Relaxed structures from a DFT study of interstitial H near the interface of amorphous La2O3 on amorphous SiO2

They can include metastable forms and reference structures, such as a clean host or a free molecule. Learned potentials proposed many of the starting structures, and made any amorphous part.

A periodic cell (HLa72O248Si70, net moment 1 μB), relaxed in HSE06:
391
Lattice="11 11 0 -11 11 0 0 0 26.0342" pbc="T T T"
Si 1.477 3.853 0.022
O 1.282 16.49 0.001
La 5.077 10.392 0.081
La -6.126 10.45 0.096
O 5.697 8.081 0.232
Si 1.27 14.92 0.196
O -5.352 8.103 0.255
O 0.963 8.151 0.334
O 0.959 19.228 0.273
La -9.643 11.82 0.443
La 1.411 11.825 0.482
O 7.472 10.689 0.612
O -3.577 10.926 0.587
La -2.097 2.924 0.763
O 0.202 3.273 0.832
O 2.797 3.285 0.832
O -0.994 11.433 0.834
O 10.002 11.418 0.801
La -2.332 14.088 0.755
La -0.606 6.347 0.876
O 2.675 14.373 0.877
La -0.741 17.598 0.907
O -8.017 10.355 1.097
O 3.174 10.513 1.06
O 0.08 14.32 1.122
La 2.876 7.036 1.367
La 2.76 18.102 1.383
O -4.778 14.242 1.454
O 5.613 14.415 1.754
O -2.235 16.074 2.15
O -2.111 4.802 2.196
O -1.648 7.921 2.412
La -3.711 9.035 2.381
O -5.674 10.651 2.411
O 5.516 10.595 2.464
O 1.007 6.082 2.572
O 0.778 17.155 2.604
O -1.392 19.416 2.595
La -4.376 5.484 2.708
La 7.304 8.972 2.678
O -9.777 11.84 2.808
O 8.557 12.986 2.804
O 4.068 5.697 2.889
O 1.377 11.68 2.934
O -2.285 13.155 2.906
La -4.588 16.275 2.852
O 4.274 16.971 2.871
La 3.253 14.924 3.23
La 2.539 3.952 3.32
O 2.95 8.309 3.333
La 10.085 10.983 3.287
La -0.852 11.123 3.314
La 3.327 10.528 3.417
La -4.475 12.535 3.358
La 6.33 12.664 3.383
O 2.683 19.301 3.4
La -7.915 10.62 3.478
La -0.721 15.007 3.805
O -4.488 7.573 3.983
O 6.373 7.442 4.092
O -3.047 10.393 4.117
La -0.051 7.375 4.224
La -1.546 3.784 4.341
O 3.981 13.048 4.253
La 0.329 18.654 4.264
O -4.075 4.182 4.444
O -7.572 13.077 4.404
O -4.772 14.767 4.356
O 8.013 10.111 4.552
O 1.445 14.778 4.624
O 0.811 3.719 4.843
La -6.812 7.26 4.932
O 0.537 20.942 4.902
O -0.904 1.567 5.041
La 3.975 7.069 4.983
O -0.24 9.531 5.016
O -0.53 12.768 4.982
O 3.394 4.896 5.52
La 1.71 12.651 5.525
O -0.649 16.627 5.539
La 1.319 1.511 5.646
O -1.234 5.819 5.629
O 6.592 12.642 5.62
O 3.861 16.033 5.56
O -4.579 12.379 5.68
O 1.669 7.321 5.967
La -3.338 8.576 5.998
O 2.89 10.617 6.024
O -7.856 10.622 6.117
La -6.105 14.07 6.067
O 1.948 18.38 6.088
La 7.322 8.382 6.265
La -2.366 12.103 6.295
La 5.542 14.597 6.278
La 8.474 11.814 6.471
La 1.676 16.141 6.688
La 1.375 5.119 6.762
O -5.467 8.165 6.775
O 5.115 8.236 6.919
La 1.181 9.396 6.983
La 1.485 20.439 7.109
O -3.4 10.389 7.465
O 1.705 2.76 7.603
O -2.235 3.001 7.593
O 1.751 13.77 7.557
O -2.121 14.037 7.63
O 7.28 10.213 7.731
La -5.961 10.422 7.745
H -4.943 16.246 7.699
La -1.851 16.596 7.684
O -1.851 18.952 7.734
La 4.772 10.419 7.834
La -2.233 5.599 7.876
O -2.08 7.918 7.873
O -0.382 11.237 7.906
O 10.723 11.206 7.865
O -4.648 4.921 8.092
O -5.434 15.518 8.14
O 5.133 12.987 8.254
O -5.945 12.783 8.369
O 0.142 16.231 8.55
O -0.138 5.093 8.594
O 2.758 9.195 8.639
O -7.909 9.357 8.721
O 3.05 16.357 8.843
O 2.723 5.473 8.86
La -0.295 2.579 9.012
La -0.207 13.447 8.976
La -6.074 6.899 9.067
La 4.446 7.054 9.136
La -1.803 9.842 9.211
La 9.395 9.797 9.212
La -3.896 13.851 9.183
La 7.127 13.881 9.316
La -7.704 14.003 9.319
La 3.316 13.953 9.303
O -5.259 9.052 9.663
O 5.071 9.286 9.892
O -2.758 15.784 9.917
O 8.974 12.349 10.078
O -2.046 12.419 10.094
O -2.529 4.58 10.197
La 1.325 16.925 10.418
La 1.06 5.934 10.454
O 0.112 8.778 10.628
O 1.214 14.595 10.603
O 0.234 19.882 10.572
O 1.15 3.6 10.65
O 2.508 12.129 10.651
O -8.457 12.177 10.741
La 2.55 9.732 10.864
La -8.424 9.781 10.886
O 3.255 18.292 11.133
O -4.899 6.567 11.204
O 5.918 6.709 11.164
O 3.029 7.262 11.159
O 8.484 9.81 11.44
O -2.547 9.889 11.493
O -4.476 13.472 11.505
O 4.186 14.722 11.49
O -6.897 14.787 11.519
O 6.524 13.287 11.616
La 6.289 8.953 11.74
La -4.634 8.869 11.762
La -3.114 16.413 11.986
La -2.992 5.345 12.191
La -2.468 12.214 12.254
La 8.604 12.157 12.258
O -6.294 10.482 12.387
La 2.007 13.518 12.424
Si 5.38 14.097 12.415
Si -5.641 14.182 12.365
La 2.001 2.549 12.466
O 4.657 10.478 12.53
O -0.321 17.303 12.544
O -0.402 6.25 12.661
La -0.768 8.801 12.712
La -0.754 19.761 12.693
La 4.196 6.129 12.792
La 4.292 17.072 12.773
O 0.034 12.516 13.044
O 0.06 1.468 13.088
O -9.504 9.707 13.134
O 1.487 9.775 13.148
O -5.057 15.466 13.142
O 1.905 16.01 13.082
O 1.872 5.02 13.171
O -2.183 14.481 13.165
O 5.984 15.37 13.189
O -2.177 3.349 13.315
O -6.372 13.043 13.322
O -2.842 7.601 13.388
O 4.535 13.046 13.378
O -2.87 18.599 13.365
Si -6.302 11.438 13.659
Si 0.564 16.641 13.732
Si 0.525 5.616 13.833
Si 4.645 11.455 13.779
O 5.627 7.731 13.91
O -5.328 7.63 13.979
O 9.54 10.697 14.046
O -1.516 10.771 14.027
Si -0.368 0.786 14.505
O -7.687 11.228 14.483
O -4.924 11.238 14.535
Si -0.423 11.862 14.466
Si -3.868 7.708 14.646
Si 7.081 7.768 14.6
Si -8.952 10.199 14.551
Si 1.981 10.252 14.593
O 3.267 11.251 14.612
O -0.289 15.584 14.631
O -0.282 4.517 14.726
O 6.017 11.332 14.667
Si -1.586 14.591 14.65
Si -1.545 3.483 14.781
O 0.993 17.854 14.797
O 0.925 6.842 14.891
O -1.116 13.142 15.247
O -1.028 2.041 15.349
O -10.118 11.078 15.297
O 0.804 11.157 15.291
O 3.478 6.385 15.42
O -8.436 8.882 15.362
O 2.422 8.926 15.433
O -3.634 9.117 15.432
O 7.314 9.177 15.395
O 3.511 17.296 15.395
O -2.767 15.165 15.622
O -3.519 6.559 15.747
O -3.639 17.641 15.734
Si 2.242 18.343 15.693
O -2.705 4.064 15.779
Si 2.172 7.377 15.76
Si -4.307 10.505 15.858
Si 6.675 10.544 15.931
O -5.396 15.787 16.167
O 5.67 15.763 16.203
Si -3.798 16.172 16.346
Si -3.737 5.123 16.43
Si 4.195 5.439 16.59
O -3.223 11.442 16.612
Si 4.246 16.4 16.592
O 7.802 11.453 16.663
O -5.538 10.238 16.87
O 3.07 4.33 16.951
O 5.49 10.278 16.999
O 3.161 15.266 16.982
O 2.069 18.305 17.306
O 2.04 7.309 17.377
O 1.001 13.859 17.716
O 0.895 2.961 17.767
O 4.447 6.423 17.847
O 4.472 17.43 17.819
O -3.42 16.167 17.934
O -3.425 5.154 18.037
Si -2.723 12.159 17.965
Si 8.258 12.166 18.034
O -1.114 12.338 18.049
O -3.432 13.6 18.15
O -1.14 1.364 18.168
Si 2.34 3.554 18.169
O 7.525 13.593 18.241
Si 2.399 14.506 18.187
Si 3.299 7.431 18.408
Si -5.826 9.88 18.409
Si 3.312 18.437 18.355
O -7.111 8.92 18.475
O 3.869 8.917 18.51
Si 5.152 9.88 18.517
O -7.651 13.358 18.557
O 3.399 13.343 18.68
Si -0.252 13.546 18.698
Si -0.284 2.577 18.816
O -1.22 14.846 18.8
Si -2.839 14.952 18.828
Si -2.922 3.931 18.975
O -1.302 3.823 19.051
O -4.51 9.16 19.065
O 6.45 9.128 19.175
O -6.176 11.242 19.207
O -3.14 11.327 19.27
O 7.807 11.311 19.311
O 1.989 4.534 19.415
O 4.769 11.198 19.378
O 1.969 15.519 19.386
Si -7.246 12.319 19.721
O 2.837 17.948 19.791
O 2.861 6.943 19.855
Si 3.715 12.305 19.871
Si -3.406 9.927 19.983
Si 7.583 9.914 20.037
O 0.386 2.181 20.246
O -1.969 9.212 20.235
O 9.034 9.214 20.232
O -8.561 11.535 20.235
O 0.3 13.18 20.184
O 2.366 11.572 20.372
O -3.293 15.076 20.369
O -3.496 4.026 20.49
Si 2.515 16.545 20.504
Si 2.506 5.542 20.561
O -6.593 13.209 20.907
Si -9.87 11.997 21.075
Si 1.009 12.06 21.124
O 4.331 13.191 21.086
O 3.873 15.862 21.053
O 0.062 21.801 21.141
O 3.829 4.847 21.155
O 0.339 8.251 21.201
O -0.032 10.842 21.217
O 0.332 19.212 21.171
Si -0.77 9.419 21.331
Si -0.736 20.415 21.294
O -4.144 10.198 21.384
O 6.882 10.219 21.455
O 1.46 5.954 21.736
O 1.502 16.947 21.71
Si -6.562 14.528 21.832
Si 4.303 14.577 21.913
Si -3.487 14.817 21.941
Si -3.658 3.834 22.081
Si 1.33 7.507 22.249
O 2.86 8.095 22.247
Si 1.357 18.501 22.209
O 2.878 19.115 22.19
O -5.069 14.866 22.28
O -2.936 13.361 22.428
O -9.299 12.497 22.507
O 5.77 14.848 22.51
O 1.464 12.659 22.561
O 7.922 13.413 22.63
O -1.438 20.432 22.735
O -1.473 9.353 22.769
O -2.792 15.986 22.79
O -2.971 5.06 22.857
Si -4.689 10.141 22.869
Si 6.315 10.091 22.923
O -6.245 9.74 23.019
O 4.772 9.657 23.09
O -7.386 14.233 23.194
O 3.296 14.477 23.178
Si -7.11 8.414 23.395
Si 3.875 8.347 23.458
O -4.585 11.593 23.568
O -3.856 9.07 23.74
O 6.34 11.523 23.683
O 0.85 18.784 23.71
O -6.061 7.249 23.768
O 4.904 7.162 23.805
O 0.812 7.779 23.751
O 7.2 9.032 23.759
Si -3.396 12.689 23.843
Si -8.46 13.114 23.754
Si 2.299 13.312 23.798
O -1.97 18.13 23.944
Si -2.213 19.701 23.916
Si -2.288 8.724 23.982
Si 7.5 12.64 24.001
O -2.092 7.146 24.135
Si -2.642 16.678 24.241
Si -2.775 5.685 24.336
O 1.459 2.943 24.649
O 8.777 11.835 24.609
O -2.163 11.915 24.571
O -10.023 10.358 24.682
O 3.047 8.64 24.827
O -7.941 8.707 24.766
O 0.994 10.323 24.794
O -7.578 12.249 24.792
O 3.278 12.473 24.762
O -3.961 13.786 24.843
O 1.209 14.024 24.795
O -4.085 16.981 24.943
Si 1.359 19.849 24.888
Si 1.35 8.8 24.959
O -4.217 5.922 25.084
O 6.927 13.613 25.129
O -1.85 4.863 25.314
Si -5.556 6.849 25.283
Si 5.555 6.808 25.277
O 9.258 9.278 25.347
O -1.742 15.934 25.306
O -1.849 9.374 25.385
La -6.079 14.475 25.699
La 4.766 14.537 25.705
O 1.485 5.424 25.887
Si 8.879 10.777 25.892
Si -2.142 10.905 25.887
O 4.383 16.823 25.918
O 4.613 5.734 26.015

A periodic cell (HLa72O248Si70, charge -1), relaxed in HSE06:
391
Lattice="11 11 0 -11 11 0 0 0 26.0342" pbc="T T T"
Si 1.331 3.882 0.097
La -6.082 10.432 0.108
La 4.879 10.437 0.098
Si 1.359 14.879 0.061
O -5.32 8.101 0.262
O 5.655 8.093 0.255
O 0.974 8.177 0.322
O 0.975 19.175 0.332
La -9.683 11.865 0.487
La 1.316 11.872 0.474
O -3.591 10.784 0.593
O 7.39 10.797 0.579
La -2.315 3.01 0.792
O -1.033 11.4 0.839
O 9.957 11.388 0.849
La -2.287 13.996 0.787
O 0.098 14.252 0.849
O 0.086 3.238 0.901
O 2.699 3.36 0.871
La -0.693 6.488 0.946
O 2.707 14.332 0.854
La -0.671 17.441 0.907
O -7.964 10.528 1.105
O 2.993 10.473 1.094
La 2.793 6.975 1.39
La 2.818 18.003 1.408
O -4.89 14.298 1.551
O 6.106 14.269 1.563
O -2.227 4.982 2.205
O -2.182 15.921 2.216
O 5.361 10.584 2.445
La -3.751 8.982 2.53
La 7.232 8.991 2.479
O -5.591 10.582 2.457
O -1.573 19.15 2.501
O 0.877 6.125 2.608
O -1.471 8.328 2.57
O 0.919 17.144 2.593
La -4.5 16.341 2.799
La -4.532 5.282 2.857
O 4.128 5.71 2.916
O -9.73 11.89 2.941
O 1.272 11.938 2.921
O -2.388 13.02 2.853
O 8.588 13.052 2.85
O 4.102 16.667 2.931
O -8.083 8.322 3.334
La -0.936 11.02 3.305
La 10.056 11.064 3.315
La 2.759 3.821 3.374
O 2.747 8.269 3.354
La -4.641 12.559 3.427
La 2.711 14.79 3.36
La -7.852 10.632 3.481
La 3.094 10.59 3.472
La 6.347 12.514 3.474
O -4.603 7.453 4.047
O 6.393 7.494 4.032
O -6.908 13.199 4.087
O 4.071 13.193 4.106
La -1.325 3.912 4.197
La 0.245 7.621 4.247
La 0.037 18.479 4.233
O 7.905 10.255 4.331
La -1.43 14.841 4.263
O -3.068 10.218 4.399
O -4.034 15.083 4.538
O 6.971 15.008 4.597
O 1.017 3.647 4.898
La -7.021 7.101 4.942
La 4.029 7.153 4.945
O 0.471 9.878 4.889
O 0.964 14.607 4.885
O 0.247 20.716 4.855
O -0.906 1.665 5.052
O -0.911 12.596 5.074
O 3.592 4.923 5.593
O -0.978 5.782 5.614
O 3.561 15.858 5.604
O -1.095 16.77 5.625
O -4.597 12.489 5.727
O 6.283 12.351 5.821
La 1.195 12.473 5.783
La 1.195 1.51 5.866
O 3.169 10.562 5.922
O 1.823 7.361 6.043
O -8.07 10.72 5.97
O 1.744 18.284 5.965
La -3.677 8.537 6.112
La 7.401 8.55 6.086
La -5.639 14.501 6.194
La 5.325 14.475 6.216
La -2.544 11.953 6.535
La 8.472 12.03 6.525
La 1.457 5.141 6.768
O -5.842 8.204 6.84
O 5.269 8.169 6.844
La 1.453 16.087 6.801
La 1.312 20.359 6.983
La 1.524 9.481 7.118
O -2.31 3.1 7.609
O -3.711 10.288 7.645
La 4.944 10.657 7.592
O 10.593 11.04 7.612
O -2.292 14.088 7.559
La -2.204 5.594 7.709
O 7.409 10.303 7.66
La -6.206 10.536 7.735
O -0.39 10.9 7.66
O 1.387 13.727 7.721
O 1.417 2.792 7.764
O -2.296 7.865 7.837
La -2.235 16.601 7.766
O -2.159 18.904 7.792
O -4.714 4.986 8.016
O -4.702 15.916 8.021
O -6.019 13.024 8.262
O 5.041 13.076 8.286
O -0.091 5.286 8.582
O -8.255 9.9 8.649
O -0.11 16.234 8.624
O 2.86 10.901 8.701
O 2.812 16.719 8.722
O 2.945 5.294 8.835
H 2.412 8.043 8.858
La -6.186 6.814 9.017
La 4.736 6.82 9.015
La 9.347 9.788 9.143
La -1.698 9.724 9.157
La -4.019 13.945 9.238
La -0.499 13.914 9.234
La -0.47 2.945 9.283
La 6.972 14.039 9.279
La 3.012 13.281 9.397
La -7.872 13.932 9.381
O 5.012 9.134 9.768
O -5.863 9.15 9.79
O -2.135 12.339 9.973
O 8.907 12.371 10.023
O -2.413 4.537 10.148
O -2.433 15.472 10.134
La 1.223 6.206 10.349
La 1.27 17.028 10.418
O 0.06 8.589 10.514
O 0.153 19.624 10.509
O 1.201 14.584 10.71
O 1.158 3.741 10.755
La 2.832 9.751 10.767
La -8.223 9.805 10.869
O -8.416 12.205 10.912
O -4.857 6.581 11.116
O 6.151 6.578 11.068
O 3.227 7.211 11.218
O 2.579 12.061 11.241
O 3.227 18.269 11.15
O -2.545 9.817 11.41
O 8.458 9.797 11.368
O 4.128 14.697 11.427
O -4.5 13.345 11.542
O 6.485 13.316 11.532
O -6.836 14.771 11.516
La 6.332 8.826 11.63
La -4.664 8.861 11.666
La -2.973 5.367 12.123
La -2.986 16.355 12.1
La -2.468 12.138 12.167
La 8.498 12.126 12.18
Si 5.34 14.116 12.34
O -6.207 10.503 12.447
O 4.854 10.494 12.417
Si -5.619 14.133 12.39
La 1.985 2.605 12.564
O -0.255 6.283 12.627
La -0.723 8.75 12.647
O -0.354 17.272 12.636
La -0.732 19.752 12.611
La 1.977 13.636 12.656
La 4.253 6.05 12.812
La 4.283 17.08 12.756
O 0.003 1.482 12.993
O 1.555 9.629 13.044
O -0.027 12.488 12.984
O -9.475 9.697 13.076
O 5.976 15.4 13.087
O -2.203 3.36 13.218
O -2.181 14.371 13.226
O -4.979 15.402 13.15
O 1.952 16.116 13.161
O 1.986 5.008 13.305
O -2.812 18.595 13.336
O -2.799 7.581 13.371
O -6.398 13.063 13.385
O 4.595 13.063 13.379
Si -6.29 11.459 13.714
Si 4.721 11.452 13.679
Si 0.595 5.618 13.837
Si 0.568 16.645 13.806
O -5.305 7.677 13.882
O 5.695 7.681 13.863
O -1.514 10.701 13.982
O 9.499 10.696 13.966
Si -0.419 0.796 14.406
Si -0.418 11.793 14.403
Si -8.979 10.204 14.507
Si 2.042 10.174 14.463
O -7.692 11.205 14.496
O 3.329 11.171 14.463
O -0.294 4.506 14.641
Si -3.86 7.737 14.592
Si 7.14 7.745 14.569
O -4.934 11.311 14.627
O 6.072 11.323 14.612
O -0.213 15.46 14.618
Si -1.572 3.491 14.685
Si -1.537 14.491 14.687
O 0.95 6.806 14.95
O 0.932 17.821 14.924
O 0.866 11.098 15.148
O -10.157 11.11 15.2
O -1.078 2.047 15.265
O -1.055 13.046 15.277
O 3.541 6.371 15.439
O -8.523 8.9 15.375
O 2.484 8.896 15.378
O -3.651 9.139 15.395
O 7.353 9.146 15.373
O 3.514 17.363 15.414
O -2.735 4.095 15.668
O -3.571 6.59 15.711
O -2.677 15.126 15.678
O -3.555 17.601 15.692
Si 2.211 18.363 15.743
Si 2.227 7.361 15.758
Si -4.296 10.517 15.894
Si 6.704 10.521 15.876
O -5.322 15.785 16.187
O 5.647 15.777 16.173
Si -3.751 5.138 16.364
Si -3.72 16.154 16.361
Si 4.264 5.434 16.606
Si 4.236 16.43 16.587
O -3.184 11.413 16.663
O 7.815 11.411 16.656
O -5.515 10.24 16.922
O 5.49 10.229 16.905
O 3.159 4.308 16.975
O 3.124 15.31 16.956
O 2.102 7.329 17.375
O 2.085 18.326 17.361
O 1.004 2.891 17.732
O 0.99 13.886 17.739
O 4.482 17.42 17.842
O 4.506 6.424 17.862
O -3.388 5.153 17.959
Si -2.701 12.157 18.007
Si 8.308 12.153 17.997
O -3.362 16.167 17.959
O -1.084 1.34 18.092
O -1.093 12.335 18.115
Si 2.409 3.541 18.184
O -3.408 13.603 18.169
O 7.593 13.593 18.176
Si 2.396 14.54 18.178
Si 3.353 7.435 18.411
Si 5.207 9.881 18.445
Si 3.335 18.431 18.4
O -7.083 8.912 18.521
O 3.929 8.918 18.531
Si -5.805 9.878 18.457
O -7.576 13.377 18.642
O 3.427 13.385 18.622
Si -0.223 2.551 18.739
Si -0.228 13.545 18.758
O -1.209 3.834 18.883
Si -2.829 3.939 18.876
O -1.213 14.827 18.916
Si -2.833 14.945 18.882
O -4.481 9.156 19.093
O 6.529 9.16 19.085
O -6.168 11.225 19.278
O 4.853 11.239 19.252
O -3.142 11.348 19.32
O 7.886 11.34 19.314
O 1.985 4.543 19.393
O 1.982 15.54 19.391
O 2.89 6.942 19.849
Si -7.227 12.311 19.8
Si 3.789 12.318 19.777
O 2.878 17.939 19.84
Si -3.387 9.933 20.012
Si 7.622 9.93 20.008
O 0.375 2.174 20.206
O -1.941 9.231 20.235
O 9.063 9.218 20.241
O 0.386 13.166 20.217
O -8.564 11.55 20.288
O 2.455 11.549 20.264
O -3.316 4.056 20.411
O -3.346 15.052 20.411
Si 2.526 5.539 20.543
Si 2.518 16.538 20.542
O -6.59 13.172 21.016
O 4.428 13.181 20.99
O 3.858 4.825 21.097
Si -9.892 12.026 21.096
Si 1.131 12.01 21.087
O 3.847 15.826 21.105
O 0.326 8.206 21.204
O 0.08 10.8 21.171
O 0.343 19.223 21.21
O 0.055 21.817 21.183
Si -0.73 9.421 21.321
Si -0.731 20.423 21.328
O -4.138 10.186 21.409
O 6.868 10.194 21.402
O 1.503 5.946 21.739
O 1.494 16.948 21.736
Si -6.593 14.537 21.878
Si 4.424 14.537 21.865
Si -3.512 3.821 21.992
Si -3.531 14.819 21.995
Si 1.346 7.499 22.249
O 2.86 8.125 22.223
O 2.871 19.107 22.238
O 5.909 14.883 22.338
Si 1.351 18.499 22.255
O -5.107 14.865 22.362
O 1.67 12.544 22.517
O -9.367 12.573 22.527
O -2.978 13.373 22.508
O 8.026 13.368 22.501
O -2.817 4.998 22.829
O -1.444 9.432 22.756
O -2.842 16.01 22.818
O -1.444 20.419 22.762
Si -4.682 10.104 22.893
Si 6.319 10.11 22.884
O 4.765 9.707 23.041
O -6.233 9.696 23.06
O -7.491 14.341 23.208
O 3.549 14.309 23.206
Si -7.121 8.391 23.45
Si 3.873 8.404 23.43
O -4.612 11.553 23.603
O 6.394 11.555 23.599
O -3.819 9.031 23.73
O 7.172 9.027 23.72
O -6.103 7.204 23.818
O 4.892 7.215 23.796
O 0.845 7.785 23.751
Si -8.544 13.205 23.786
Si 2.489 13.179 23.775
O 0.845 18.784 23.757
Si -2.238 8.713 23.936
Si -3.443 12.661 23.904
Si 7.56 12.665 23.9
Si -2.249 19.71 23.941
O -1.991 7.14 23.986
O -2.004 18.137 24.007
Si -2.677 5.694 24.283
Si -2.701 16.691 24.279
O -2.205 11.867 24.604
O 8.798 11.88 24.609
O 1.361 2.995 24.699
O 1.392 13.986 24.669
O -7.945 8.713 24.817
O 3.053 8.722 24.802
O -10.043 10.342 24.775
O 0.951 10.345 24.762
O -7.634 12.348 24.801
O 3.383 12.318 24.803
O -4.029 13.713 24.941
O 6.973 13.725 24.93
O -4.123 5.996 24.979
Si 1.351 8.838 24.95
O -4.146 16.989 24.979
Si 1.352 19.832 24.959
O -1.793 4.933 25.347
Si -5.481 6.835 25.298
Si 5.495 6.835 25.28
O -1.818 15.914 25.331
O -1.812 9.31 25.369
O 9.173 9.318 25.369
La -6.153 14.484 25.759
La 4.857 14.486 25.77
Si -2.162 10.822 25.899
Si 8.827 10.83 25.898
O 1.367 16.451 25.937
O 1.32 5.456 25.97
O 4.515 5.762 25.971
O 4.552 16.763 26.009
